DFT results

Compound & System & Method & Remark & log10[k(250 °C)/s⁻¹] for the adsorbed precursor state reacting \\
\hline
Ru(0001) (clean surface) & reaction CoCp(CO)2 → Co(C5H5)(CO)* + CO* (CoCp(CO)2 = dicarbonyl(cyclopentadienyl)cobalt) at a full inhibitor layer of butanethiol (bound by BuSH → C4H9S* + ½ H2; 5.7 per nm²), 1.57 nm² cell, gas at 10 Pa & transition-state theory on rev-vdW-DF2//r²SCAN+rVV10 & not checked against measurements; a spectator ligand has slipped on or left its metal; the inhibitors move aside, over an unknown barrier; the top may be a constrained point on the way into the layer; with estimated vibrations & -14.9 \\
amorphous Si₃N₄ film surface with NH₂ and NH site densities of 4.3 and 4.3 nm⁻², respectively & reaction [C5H7O2]* + MoCp2H2 → H* + [C5H7O2]MoH(C5H5)2 (MoCp2H2 = bis(cyclopentadienyl)dihydridomolybdenum) at a full inhibitor layer of acetylacetone (enol) (bound by Hacac + NH2* → C5H7O2* + NH3; 3.4 per nm²), less one molecule per cell,, 1.16 nm² cell, gas at 10 Pa & transition-state theory on optB88-vdW//r²SCAN+rVV10 & not checked against measurements; a higher saddle may lie on the way; a spectator ligand has slipped on or left its metal; an unconfirmed saddle; its edge-sharing tetrahedra may be unusually reactive; one patch of a glass that a learned potential made; the slab has a lower form; with estimated vibrations & -31.3 \\
amorphous HfO2 with 6.7 OH per nm² & reaction Hf(NMe2)4 → HfC8H24N4(H)* (in which the surface's O-H bond parts, with what it took from the surface in brackets; Hf(NMe2)4 = tetrakis(dimethylamido)hafnium) at a full inhibitor layer of benzenethiol (bound by PhSH + OH* → C6H5S* + H2O; 4.2 per nm²), less one molecule per cell,, 1.19 nm² cell, gas at 10 Pa & transition-state theory on ωB97M-V//r²SCAN+rVV10 & not checked against measurements; an unconfirmed saddle; one patch of a glass that a learned potential made; with estimated vibrations & 9.2 \\
amorphous SiO₂ with 4.1×10¹⁴ OH/cm² & reaction O-H* + SiH3Cl → O-SiH2Cl* + H2, 1.45 nm² cell, gas at 10 Pa & transition-state theory on optB88-vdW//r²SCAN+rVV10 & r2SCAN+rVV10 missed its lab check on sticking probabilities; one patch of a glass that a learned potential made; the slab has a lower form; with estimated vibrations & -0.6 \\
amorphous Al₂O₃ with 7.2×10¹⁴ OH/cm² & reaction O-H* + Ru(dmbd)(CO)3 → O-Ru(CO)3(dmbd·H)* (Ru(dmbd)(CO)3 = tricarbonyl(2,3-dimethylbutadiene)ruthenium), 1.11 nm² cell, gas at 10 Pa & transition-state theory on ωB97M-V//r²SCAN+rVV10 & r2SCAN+rVV10 missed its lab check on sticking probabilities; a lower path may exist; one patch of a glass that a learned potential made; the slab has a lower form; with estimated vibrations & -1.5 \\
W(110) (clean surface) & reaction Zr(NMe2)4 → Zr(NMe2)3* + NMe2* (Zr(NMe2)4 = tetrakis(dimethylamido)zirconium) at a full inhibitor layer of (dimethylamino)trimethylsilane (bound by SiMe3(NMe2) → SiC5H14N* + ½ H2; 2.0 per nm²), 1.48 nm² cell, gas at 10 Pa & transition-state theory on optB88-vdW//r²SCAN+rVV10 & not checked against measurements; other bonds change too; the inhibitors move aside, over an unknown barrier; with estimated vibrations & -7.1 \\
Mo(110) (clean surface) & reaction Ru(EtCp)2 → Ru(EtCp)* + EtCp* (Ru(EtCp)2 = bis(ethylcyclopentadienyl)ruthenium) at a full inhibitor layer of butanal (bound by butanal → C4H7O* + ½ H2; 5.9 per nm²), less one molecule per cell,, 1.54 nm² cell, gas at 10 Pa & transition-state theory on optB88-vdW//r²SCAN+rVV10 & not checked against measurements; from a constrained structure, not a true saddle; the inhibitors move aside, over an unknown barrier; with estimated vibrations & -52.8 \\